Computed values

## AgScSiSe4 in I-4
RS-DDH results
calculated band gap Eg: 2.51 eV

## double perovskite Sr2AlTaO6 in Fm-3m
r2SCAN results
E_form: -3.37 eV atom⁻¹